Simulation summary

When rhombohedral GaInS2 (R3m) is calculated with PBE+D3(BJ), the mean electron effective mass is 0.16 electron masses.